{"compound": "monoclinic zirconium dioxide", "space_group": "P21/c, No. 14", "system": "chlorine–gallium defect pair (Cl_O–Ga_Zr), charge +1, spin 1/2, on the O site with 3 Zr at a mean 2.09 Å, about C1 symmetry, nucleus: O with 3 Zr at 2.10 to 2.18 Å and 1 O at 2.26 Å, 2.26 Å from the atom with the most spin", "method": "DD-PBE0 on HSE06 geometries", "remark": "this charge is never the stable one", "¹⁷O Fermi contact term [MHz]": -48.1, "A_dip(¹⁷O) (A∥ = A_iso + 2A_dip) [MHz]": -51.3, "e²qQ/h for ¹⁷O [MHz]": -4.65, "site spin magnetisation (Voronoi-cell integration) [electrons]": 0.315}
{"compound": "alpha-aluminum oxide", "space_group": "R-3c, No. 167", "system": "carbon–yttrium defect pair (C_Al–Y_Al), charge +2, spin 1/2, about C1 symmetry, nucleus: O with 2 Al at 1.76 to 1.81 Å and 1 Y at 2.02 Å, 2.39 Å from the atom with the most spin", "method": "r2SCAN on HSE06 geometries", "remark": "in a test radical the isotropic part was over 25% off the all-electron value", "¹⁷O Fermi contact term [MHz]": -22.9, "A_dip(¹⁷O) (A∥ = A_iso + 2A_dip) [MHz]": -19.2}
{"compound": "α-quartz SiO2", "space_group": "P3221", "system": "B on Si's site next to S on O's site, charge +2, spin 1/2, about C1 symmetry, nucleus: O with 2 Si at 1.60 to 1.65 Å, 2.97 Å from the atom with the most spin", "method": "HSE", "¹⁷O Fermi contact term [MHz]": -9.40, "A_dip(¹⁷O) (A∥ = A_iso + 2A_dip) [MHz]": -2.02, "e²qQ/h for ¹⁷O [MHz]": -5.65, "electric field gradient asymmetry parameter": 0.30, "site spin magnetisation (Voronoi-cell integration) [electrons]": 0.013, "integrated s spin density inside the atomic PAW sphere [electrons]": 0.001}
{"compound": "monoclinic hafnia", "system": "niobium–scandium defect pair (Nb_Hf–Sc_Hf), charge +1, spin 1/2, about C1 symmetry, nucleus: O with 3 Hf at 2.03 to 2.16 Å, 2.83 Å from the atom with the most spin", "method": "r2SCAN on HSE06 geometries", "remark": "in a test radical the isotropic part was over 25% off the all-electron value", "¹⁷O Fermi contact term [MHz]": -8.68, "A_dip(¹⁷O) (A∥ = A_iso + 2A_dip) [MHz]": -9.09}